Within LDA, the Bi_{Cd} defect in ordered Cd₀.₅Zn₀.₅Te (P3m1) (1 out of 9) (remark: doubtful: the moment doesn't fit the electron count, so bands are partly filled on this k-mesh) is found to have a net magnetic moment of the simulation cell (spin only) of 0.536 μB and a highest spin magnetic moment among all atomic sites of 0.212 μB. Within PBEsol, the neutral V_{Cl} defect in LiCl (lithium chloride) (Immm) ((110)-oriented, in-plane biaxial strain of +1.6%, supercell size 32 atoms) is found to have a net magnetic moment of the simulation cell (spin only) of 1 μB and a highest spin magnetic moment among all atomic sites of 0.015 μB. The Pb_{Al} defect (6-fold site) in Al₄SnO₈ (C2/m) (8.33% Pb doping) was studied in r2SCAN, where its net magnetic moment of the simulation cell (spin only) equals 1 μB and its highest spin magnetic moment among all atomic sites equals 0.147 μB. The neutral V_{La} defect in A-lanthanum oxide ((0001)-oriented, in-plane biaxial strain of +1.5%, supercell size 30 atoms) was studied in PBEsol, where its net magnetic moment of the simulation cell (spin only) equals 3 μB and its highest spin magnetic moment among all atomic sites equals 0.304 μB. The Se_{I} defect in Rb₂PtI₆ (rubidium hexaiodoplatinate) (Fm3̄m) (1 out of 24) was studied in HSE06, where its net magnetic moment of the simulation cell (spin only) equals 1 μB and its highest spin magnetic moment among all atomic sites equals 0.512 μB. The neutral Liᵢ defect in corundum-type chromia (40-site supercell) was studied in PBEsol (remark: doubtful), where its net magnetic moment of the simulation cell (spin only) equals 0.013 μB and its highest spin magnetic moment among all atomic sites equals 2.500 μB. The neutral V_{Si} defect (4-fold site) in Si₄N₄SeO (Cm) (30-site supercell) was studied in PBEsol (remark: doubtful: the moment doesn't fit the electron count, so bands are partly filled on this k-mesh), where its net magnetic moment of the simulation cell (spin only) equals 2.754 μB and its highest spin magnetic moment among all atomic sites equals 0.445 μB. Within PBE+D3, the neutral V_{Ge} defect in ordered Si₁.₅Ge₁.₅N₄ (R3) (28-site supercell) is found to have a net magnetic moment of the simulation cell (spin only) of 4.001 μB and a highest spin magnetic moment among all atomic sites of 0.506 μB. Within LDA, Ti substituting for Al (next to 1 As and 3 P) in Al3P2As (C222) (1 in 12) is found to have a net magnetic moment of the simulation cell (spin only) of 1 μB and a highest spin magnetic moment among all atomic sites of 0.814 μB. The neutral V_{N} defect (next to 3 Al and 1 Sc) in ordered Sc₀.₅Al₀.₅N (P3m1) (36-site supercell) was studied in PBE, where its net magnetic moment of the simulation cell (spin only) equals 1 μB and its highest spin magnetic moment among all atomic sites equals 0.097 μB. Within PBEsol, the S_{Sb} defect in ordered In₀.₂₅Al₀.₇₅Sb₀.₅As₀.₅ (C2) (1 out of 8) (remark: doubtful) is found to have a net magnetic moment of the simulation cell (spin only) of 0.331 μB and a highest spin magnetic moment among all atomic sites of 0.025 μB. Within AM05, the C_{N} defect in cubic aluminum nitride (F4̄3m) (1 out of 27) is found to have a net magnetic moment of the simulation cell (spin only) of 1 μB and a highest spin magnetic moment among all atomic sites of 0.413 μB.